DFT results

(100) Y2Pt2Sn surface (P4/mbm, No. 127), 11.4 Å thick film / PBEsol (remark: doubtful) / density of electronic states g(E) within roughly 0.2 eV on either side of the Fermi level 0.488 states/eV per atom
(100) CaRuNiSi2 surface (I-4m2, No. 119), 4.0 Å thick film / BEEF-vdW (remark: doubtful) / density of electronic states g(E) within roughly 0.2 eV on either side of the Fermi level 0.714 states/eV per atom
Cr3Si4 (I4/mmm, No. 139) / r²SCAN / density of electronic states g(E) within roughly 0.2 eV on either side of the Fermi level 0.363 states/eV per atom
Pd2In (C2/m, No. 12) / BLYP / density of electronic states g(E) within roughly 0.2 eV on either side of the Fermi level 0.290 states/eV per atom
TaAlN2 (P3m1, No. 156) / AM05 / density of electronic states g(E) within roughly 0.2 eV on either side of the Fermi level 0.497 states/eV per atom / Fermi velocity averaged over the Fermi surface 3.186 10⁵ m/s
(110) Ti4Nb4Ir surface (I4/mmm, No. 139), 13.6 Å thick film / PBEsol / density of electronic states g(E) within roughly 0.2 eV on either side of the Fermi level 1.319 states/eV per atom
Ag5Cu2 (I4/mmm, No. 139) / rMS-RPBEl / density of electronic states g(E) within roughly 0.2 eV on either side of the Fermi level 0.279 states/eV per atom
TiAg2Al, (110) slab, approximately 8 Å thick, with W on the outermost Ti sites / HSE06 (remark: doubtful) / density of electronic states g(E) within roughly 0.2 eV on either side of the Fermi level 0.635 states/eV per atom
La2Pt3PdSn2 (P3m1) / AM05 / density of electronic states g(E) within roughly 0.2 eV on either side of the Fermi level 0.569 states/eV per atom
CaY4Pt5 (P4/mmm) / SOGGA / density of electronic states g(E) within roughly 0.2 eV on either side of the Fermi level 0.483 states/eV per atom
(110) Hf4NbC2N3 surface (I4mm, No. 107), 4.5 Å thick film / PBEsol / density of electronic states g(E) within roughly 0.2 eV on either side of the Fermi level 0.511 states/eV per atom
SrMgAg (P4/nmm), (100) surface, 4.5 Å film / r²SCAN / density of electronic states g(E) within roughly 0.2 eV on either side of the Fermi level 0.586 states/eV per atom